Simulation summary

GeSi$_{3}$C$_{3}$Sn (space group P3m1, trigonal), neutral Ge$_\text{i}$ defect, calculated in a cell of 48 atoms / DFT (r2SCAN) (remark: doubtful: the cells may differ in a second way, such as a distortion that only some of them made, so their differences needn't come from the stated change) / average DOS within approximately ±0.4 eV of the Fermi level: 0.103 states/eV per atom
Ca$_{2}$O$_{2}$Cl$_{3}$(010) (space group C2/m, monoclinic), t$_{film}$ = 8.0 Å / hybrid DFT (HSE06) / electron affinity χ: 6.26 eV
HgAg$_{7}$Pd$_{6}$ (space group C2, monoclinic) / DFT (r2SCAN) / mass density: 11.50 g/cc / mean nearest-neighbor separation: 2.823 Å / unit cell dimension a: 4.918 Å / unit-cell parameter b: 20.00 Å / unit-cell parameter c: 4.919 Å / conventional unit-cell parameter β: 107.9 degrees
Ga$_{4}$In$_{4}$Se$_{7}$Te (space group P1, triclinic) / HSE06+D3(BJ) / calculated widest band gap in the vicinity of the Fermi level: 0.671 eV / calculated highest occupied to lowest unoccupied eigenvalue gap: 0.671 eV
Ba2Sr3Pd (space group Immm), (010) surface, 11.9 Å film / DFT (r2SCAN) / γ$_{surf}$: 0.38 J/m^2
TiNb2Ge2 (space group P4/mbm), neutral Nb vacancy, 30-atom cell, from the pure elements / WC (remark: doubtful: it includes the strain energy of another functional's geometry) / energy of formation: 2.50 eV
NiSbAs (space group Pmn21), neutral Sb-on-Ni antisite, 24-atom cell / DFT-PBEsol / average DOS within approximately ±0.4 eV of the Fermi level: 0.405 states/eV per atom
ScZrCu4Ga2 (space group P-6m2), (11-20) surface, 8.3 Å film / DFT (r2SCAN) / WF: 4.37 eV
PdCrV$_{2}$ (space group Ama2, orthorhombic) / SOGGA (remark: doubtful) / net magnetization: 0.16 μB per atom
NbHf$_{5}$TiC$_{7}$ (space group Cm, monoclinic), neutral V$_\text{Hf}$ defect (site 5 of 5), supercell size: 42 atoms, reference: pure elements / r2SCAN+D3(BJ) (remark: doubtful: it includes the strain energy of another functional's geometry) / energy of formation: 10.27 eV
Hg2AsCl2 (space group C2/m), neutral As vacancy (site 2 of 2), 40-atom cell / DFT (LDA) / calculated highest occupied to lowest unoccupied eigenvalue gap: 0.000 eV
double perovskite Sr2AlTaO6 (space group Fm-3m), Gd substituting for Ta, 1 in 4 / DFT-PBEsol / substitution energy: 5.28 eV
CuNiYSi$_{2}$(100) (space group I$\bar{4}$m2, tetragonal), t$_{film}$ = 9.8 Å / hybrid DFT (HSE06) / WF: 4.32 eV
Cd2Zn4S5Se (space group Cm), neutral Se interstitial, 36-atom cell / DFT (r2SCAN) / max. displacement of host atoms: 1.291 Å
AgV$_{2}$O$_{6}$(100) (space group P$\bar{1}$, triclinic), t$_{film}$ = 6.9 Å / DFT-PBEsol / γ$_{surf}$: 0.32 J/m^2
Cu$_{2}$Rh$_{7}$Sr$_{3}$ (space group C2/m, monoclinic), neutral V$_\text{Rh}$ defect (7-fold site), supercell size: 36 atoms, reference: pure elements / hybrid DFT (HSE06) (remark: doubtful: it includes the strain energy of another functional's geometry) / energy of formation: 1.12 eV
AuPd$_{5}$As (space group P4/mmm, tetragonal), neutral V$_\text{Au}$ defect, supercell size: 28 atoms, reference: pure elements / DFT-PBEsol / energy of formation: 1.95 eV
RhRuTaGe(100) (space group I$\bar{4}$m2, tetragonal), t$_{film}$ = 8.0 Å / HSE12s+SOC (remark: doubtful: it includes the strain energy of another functional's geometry) / γ$_{surf}$: 2.75 J/m^2
Rh$_{2}$ZrHf$_{3}$ (space group P4/mmm, tetragonal), neutral V$_\text{Rh}$ defect, supercell size: 24 atoms, reference: pure elements / r2SCAN+SOC (remark: doubtful: it includes the strain energy of another functional's geometry) / energy of formation: 2.71 eV
Ga$_{4}$Cu$_{4}$Ca$_{3}$(100) (space group I$\bar{4}$3m, cubic), t$_{film}$ = 11.2 Å / vdW-DF3-opt1 (remark: doubtful: it includes the strain energy of another functional's geometry) / γ$_{surf}$: 1.34 J/m^2
Ni$_{6}$Rh$_{3}$Co$_{3}$Zr$_{4}$ (space group Fmmm, orthorhombic) / BEEF-vdW (remark: doubtful: it includes the strain energy of another functional's geometry) / enthalpy of formation: -0.41 eV atom⁻¹
ScYCS (space group R3m, rhombohedral) / WC / average DOS within approximately ±0.2 eV of the Fermi level: 0.066 states/eV per atom
Pt$_{2}$Co(001) (space group Cmcm, orthorhombic), t$_{film}$ = 3.8 Å / MEAM (force field) / γ$_{surf}$: 2.28 J/m^2
SnCu$_{4}$Ba$_{2}$Ge$_{3}$ (space group P$\bar{4}$m2, tetragonal) / r2SCAN+SOC / average DOS within approximately ±0.4 eV of the Fermi level: 0.478 states/eV per atom
Zn$_{5}$Au (space group P2$_{1}$/m, monoclinic) / PET-MAD-S 1.6 (machine-learned potential) (remark: doubtful; without LO-TO splitting) / highest optical phonon frequency at Γ: 178 cm⁻¹
Pd$_{4}$W, (001)-oriented film, ~8 Å thick, outermost Pd replaced by Pt / DFT (r2SCAN) / average DOS within approximately ±0.2 eV of the Fermi level: 0.833 states/eV per atom
BaSbGaS$_{4}$ (space group P2$_{1}$/m, monoclinic), Zn$_\text{Ga}$ defect, 1/4 substitution / DFT-PBEsol / unit cell dimension a: 6.789 Å / unit-cell parameter b: 6.542 Å / unit-cell parameter c: 8.399 Å / average bond length at the dopant site (4 nearest neighbors): 2.296 Å / per-atom volume change ΔV/V$_{0}$: -1.359 %
Ni$_{5}$Pt$_{6}$P(001) (space group Immm, orthorhombic), t$_{film}$ = 11.5 Å / hybrid DFT (HSE06) (remark: doubtful: the run may have ended in a false, metastable or unconverged electronic or spin state) / net magnetization: 0.60 μB per atom
AlCu$_{3}$Zr$_{2}$ (space group Fmmm, orthorhombic) / DFT-PBEsol / enthalpy of formation: -0.26 eV atom⁻¹
tetragonal Rb₃KS₂ (space group P4̄m2), Bi atom occupying a S lattice site, 1 in 8 / DFT (r2SCAN) / unit cell dimension a: 5.521 Å / unit-cell parameter c: 7.843 Å / average bond length at the dopant site (8 nearest neighbors): 3.607 Å / per-atom volume change ΔV/V$_{0}$: 5.282 %
NaLi3NpO5 (space group Cm) / MACE-MPA-0 (machine-learned potential) / V/N: 11.3 Å^3/atom
D023 Al$_{3}$Zr(100), t$_{film}$ = 6.0 Å / EAM (force field) / γ$_{surf}$: 1.03 J/m^2